First-principles data

SnSi₄ (space group I-4m2), -1% isotropic strain within the (001) plane / HSE06 / calculated smallest direct gap: 0.872 eV
Ga₂AlB₂P₅ (space group R3m), at the lattice parameters of Ga₂AlB₂As₅ / PBEsol / calculated band gap: 0.6 eV
RaAs₂O₆ (space group P-31m) / PET-MAD-S 1.6 (machine-learned potential) / cell volume per atom: 14 Å^3/atom
Al₈P₅As₃ (space group Amm2) / r2SCAN / cell volume per atom: 21 Å^3/atom
high-temperature hexagonal barium monoaluminate, (0001)-plane biaxial strain: +2.4%, cell clamped out of plane / r2SCAN / conduction-band effective mass: 0.45 m0
Ge₂ZnS₂Te (space group P-3m1), at the lattice parameters of Ge₂SnS₂Te / TASK / calculated smallest direct gap: 1.453 eV
Pt5Rh2Al7 (space group Cmmm) / BLYP / density of states N(E) averaged over approximately E_F ± 0.4 eV: 0.396 states/eV per atom
Sn₇Ge₇Si₂ (space group P3m1), (10-10)-plane biaxial strain: -3%, cell clamped out of plane / r2SCAN / strain energy per atom: 25.15 meV/atom / mean biaxial stress (tension positive): -5.061 GPa
CrB-type ScSi (space group Cmcm) / HSEsol / density of states N(E) averaged over approximately E_F ± 0.2 eV: 0.386 states/eV per atom / Fermi-surface average of v_F: 6.043 10⁵ m/s
LiZn₂ScO₄ (space group I-42m) / MACE-MPA-0 (machine-learned potential) / cell volume per atom: 12 Å^3/atom
hafnium orthosilicate (HfSiO₄) (space group I4₁/amd) / DD-PBE0 / calculated smallest direct gap: 8.440 eV
Pt₂Pd₃Cu (space group P4/mmm), +1.6% [100] uniaxial strain / PBEsol / density of states N(E) averaged over approximately E_F ± 0.2 eV: 1.506 states/eV per atom / strain energy per atom: 1.903 meV/atom / uniaxial stress (tension positive): 2.597 GPa